{"compound": "vanadium palladium nitride (V2PdN)", "space_group": "P63/mmc, #194", "system": "in the Ti2PdN lattice", "method": "HISS", "density of states N(E) averaged over approximately EF ± 0.2 eV [states/eV per atom]": 0.535}
{"compound": "Bi3Sb2Te", "space_group": "P-3m1, #164", "method": "DFT (PBEsol)", "density of states N(E) averaged over approximately EF ± 0.2 eV [states/eV per atom]": 0.590}